DFT results

r²SCAN gives Pd3Au2Sn8 [Cmmm, orthorhombic] a Sn 5p electron count per atom (filled states) of 2.5 and a centre of gravity of the occupied Sn 5p states with respect to the Fermi energy of -3.68 eV.
r²SCAN+rVV10 gives C10H5F4MnO2 [P-1, triclinic] a Mn 3d electron count per atom (filled states) of 5.8, a mean energy of the filled manganese 3d states measured from the valence band edge of -1.70 eV, a H 1s electron count per atom (filled states) of 0.7, a mean energy of the filled hydrogen 1s states measured from the valence band edge of -6.61 eV, a C 2p electron count per atom (filled states) of 2.5 and a mean energy of the filled carbon 2p states measured from the valence band edge of -5.27 eV.
r²SCAN+rVV10 gives Tc2Br3F3 [P2/c, monoclinic] a Tc 4d electron count per atom (filled states) of 5.2, a mean energy of the filled technetium 4d states measured from the valence band edge of -3.23 eV, a Br 4p electron count per atom (filled states) of 5.2, a mean energy of the filled bromine 4p states measured from the valence band edge of -2.01 eV, a F 2p electron count per atom (filled states) of 5.5 and a mean energy of the filled fluorine 2p states measured from the valence band edge of -5.02 eV.
r²SCAN predicts that La2Co3IrSi4 [P-4m2] has a La 5d electron count per atom (filled states) of 2.3, a centre of gravity of the occupied La 5d states with respect to the Fermi energy of -2.97 eV, a La 4f electron count per atom (filled states) of 0.2, a centre of gravity of the occupied La 4f states with respect to the Fermi energy of -2.12 eV, a Co 3d electron count per atom (filled states) of 7.9 and a centre of gravity of the occupied Co 3d states with respect to the Fermi energy of -2.02 eV.
r²SCAN gives Ca2Cu2In [C2/c, monoclinic] a Cu 3d electron count per atom (filled states) of 9.8, a centre of gravity of the occupied Cu 3d states with respect to the Fermi energy of -2.95 eV, an In 5s electron count per atom (filled states) of 1.6, a centre of gravity of the occupied In 5s states with respect to the Fermi energy of -5.55 eV, an In 5p electron count per atom (filled states) of 3.4 and a centre of gravity of the occupied In 5p states with respect to the Fermi energy of -1.85 eV.
r²SCAN predicts that Ir2CuSn4 [R-3m, rhombohedral] has an Ir 5d electron count per atom (filled states) of 8.2, a centre of gravity of the occupied Ir 5d states with respect to the Fermi energy of -2.77 eV, a Cu 3d electron count per atom (filled states) of 9.7, a centre of gravity of the occupied Cu 3d states with respect to the Fermi energy of -3.19 eV, a Sn 5s electron count per atom (filled states) of 1.4 and a centre of gravity of the occupied Sn 5s states with respect to the Fermi energy of -7.62 eV.
r²SCAN+U predicts that Eu2Co(SO4)2(TeO3)2 [P-1, triclinic] has an O 2p electron count per atom (filled states) of 4.9 and a centre of gravity of the occupied O 2p states with respect to the Fermi energy of -3.58 eV.
r²SCAN gives PdPt8In2 [Immm, orthorhombic] a Pd 4d electron count per atom (filled states) of 9.2, a centre of gravity of the occupied Pd 4d states with respect to the Fermi energy of -2.91 eV, a Pt 5d electron count per atom (filled states) of 9.0, a centre of gravity of the occupied Pt 5d states with respect to the Fermi energy of -3.11 eV, an In 5s electron count per atom (filled states) of 1.1 and a centre of gravity of the occupied In 5s states with respect to the Fermi energy of -6.52 eV.
r²SCAN predicts that Rh2InGe [Pmmn, orthorhombic] has a Ge 4s electron count per atom (filled states) of 1.4, a centre of gravity of the occupied Ge 4s states with respect to the Fermi energy of -9.33 eV, a Ge 4p electron count per atom (filled states) of 2.5 and a centre of gravity of the occupied Ge 4p states with respect to the Fermi energy of -3.96 eV.
r²SCAN predicts that K3U2TiS6 [C2/m] has a K 3p electron count per atom (filled states) of 6.0, a centre of gravity of the occupied K 3p states with respect to the Fermi energy of -15.20 eV, a U 6d electron count per atom (filled states) of 2.2, a U 5f electron count per atom (filled states) of 3.0, a centre of gravity of the occupied U 5f states with respect to the Fermi energy of -0.92 eV and a Ti 3d electron count per atom (filled states) of 2.7.
r²SCAN gives Ti2Mn2Ir2GaGe [P-4m2] a Ga 4s electron count per atom (filled states) of 1.2, a centre of gravity of the occupied Ga 4s states with respect to the Fermi energy of -8.09 eV, a Ga 4p electron count per atom (filled states) of 2.8, a centre of gravity of the occupied Ga 4p states with respect to the Fermi energy of -4.01 eV, a Ge 4s electron count per atom (filled states) of 1.4 and a centre of gravity of the occupied Ge 4s states with respect to the Fermi energy of -10.37 eV.
r²SCAN predicts that La5YCu6 [Immm, orthorhombic] has a Cu 3d electron count per atom (filled states) of 9.7 and a centre of gravity of the occupied Cu 3d states with respect to the Fermi energy of -3.07 eV.
r²SCAN gives Na4Sr2SiP4 [Cc, monoclinic] a Si 3p electron count per atom (filled states) of 2.5, a P 3p electron count per atom (filled states) of 4.6 and a mean energy of the filled phosphorus 3p states measured from the valence band edge of -1.33 eV.
r²SCAN gives Ru2RhGa3 [Cmmm] a Ru 4d electron count per atom (filled states) of 7.5, a centre of gravity of the occupied Ru 4d states with respect to the Fermi energy of -2.01 eV, a Rh 4d electron count per atom (filled states) of 8.4, a centre of gravity of the occupied Rh 4d states with respect to the Fermi energy of -2.56 eV, a Ga 4s electron count per atom (filled states) of 0.9 and a centre of gravity of the occupied Ga 4s states with respect to the Fermi energy of -7.53 eV.
r²SCAN predicts that Ta4NbMn5 [P4/mmm] has a Ta 5d electron count per atom (filled states) of 4.0, a centre of gravity of the occupied Ta 5d states with respect to the Fermi energy of -2.83 eV, a Nb 4d electron count per atom (filled states) of 4.3, a centre of gravity of the occupied Nb 4d states with respect to the Fermi energy of -2.77 eV, a Mn 3d electron count per atom (filled states) of 6.0 and a centre of gravity of the occupied Mn 3d states with respect to the Fermi energy of -1.91 eV.
r²SCAN+U+rVV10 predicts that KMoOCl4 [P21/c, monoclinic] has a K 3p electron count per atom (filled states) of 6.0, a mean energy of the filled potassium 3p states measured from the valence band edge of -11.63 eV, a Mo 4d electron count per atom (filled states) of 3.8, a mean energy of the filled molybdenum 4d states measured from the valence band edge of -3.82 eV, an O 2p electron count per atom (filled states) of 4.4 and a mean energy of the filled oxygen 2p states measured from the valence band edge of -3.95 eV.
r²SCAN+U gives La4Cu3MoO12 [P21/m, monoclinic] a Mo 4d electron count per atom (filled states) of 3.3, a mean energy of the filled molybdenum 4d states measured from the valence band edge of -4.75 eV, an O 2p electron count per atom (filled states) of 4.8 and a mean energy of the filled oxygen 2p states measured from the valence band edge of -2.25 eV.
r²SCAN predicts that CrNiRhIr [Pmm2, orthorhombic] has a Cr 3d electron count per atom (filled states) of 5.0, a centre of gravity of the occupied Cr 3d states with respect to the Fermi energy of -2.40 eV, a Ni 3d electron count per atom (filled states) of 8.7, a centre of gravity of the occupied Ni 3d states with respect to the Fermi energy of -2.23 eV, a Rh 4d electron count per atom (filled states) of 8.3 and a centre of gravity of the occupied Rh 4d states with respect to the Fermi energy of -3.04 eV.
r²SCAN gives Ca9Sn3O2 [P-3m1, trigonal] a Sn 5s electron count per atom (filled states) of 1.7, a mean energy of the filled tin 5s states measured from the valence band edge of -6.98 eV, a Sn 5p electron count per atom (filled states) of 4.5, a mean energy of the filled tin 5p states measured from the valence band edge of -1.53 eV, an O 2p electron count per atom (filled states) of 5.4 and a mean energy of the filled oxygen 2p states measured from the valence band edge of -5.02 eV.
r²SCAN gives V2Pd5Au [Pbam, orthorhombic] a V 3d electron count per atom (filled states) of 3.7, a centre of gravity of the occupied V 3d states with respect to the Fermi energy of -1.89 eV, a Pd 4d electron count per atom (filled states) of 9.3, a centre of gravity of the occupied Pd 4d states with respect to the Fermi energy of -3.14 eV, an Au 5d electron count per atom (filled states) of 9.6 and a centre of gravity of the occupied Au 5d states with respect to the Fermi energy of -4.95 eV.
r²SCAN+rVV10 predicts that Sr2YbI6 [P-31m, trigonal] has an Yb 5d electron count per atom (filled states) of 1.4, an Yb 4f electron count per atom (filled states) of 14, a mean energy of the filled ytterbium 4f states measured from the valence band edge of -0.03 eV, an I 5p electron count per atom (filled states) of 5.6 and a mean energy of the filled iodine 5p states measured from the valence band edge of -4.18 eV.
r²SCAN predicts that YNb2O5N [P1, triclinic] has a N 2p electron count per atom (filled states) of 4.0 and a mean energy of the filled nitrogen 2p states measured from the valence band edge of -1.39 eV.
r²SCAN gives ZrIr4Zn2Ge [P4/mmm] a Ge 4s electron count per atom (filled states) of 1.4, a centre of gravity of the occupied Ge 4s states with respect to the Fermi energy of -10.45 eV, a Ge 4p electron count per atom (filled states) of 3.0 and a centre of gravity of the occupied Ge 4p states with respect to the Fermi energy of -5.44 eV.
r²SCAN gives BaN2F [Pmmn, orthorhombic] a Ba 5p electron count per atom (filled states) of 5.9, a centre of gravity of the occupied Ba 5p states with respect to the Fermi energy of -14.14 eV, a N 2p electron count per atom (filled states) of 3.4, a centre of gravity of the occupied N 2p states with respect to the Fermi energy of -7.20 eV, a F 2p electron count per atom (filled states) of 5.7 and a centre of gravity of the occupied F 2p states with respect to the Fermi energy of -6.38 eV.